Within PBEsol on HSE06 geometries, Cl on O's site next to Ga on Zr's site in monoclinic ZrO2 [P21/c] (charge -1, spin 1/2, on the O site with 3 Zr at a mean 2.09 Å, about C1 symmetry) (remark: this charge is never the stable one) is found to have a total spin-up minus spin-down population of the Cl atoms of 0.01 electrons, a total spin-up minus spin-down population of the Ga atoms of 0.00 electrons, a total spin-up minus spin-down population of the O atoms of 0.31 electrons and a total spin-up minus spin-down population of the Zr atoms of 0.68 electrons.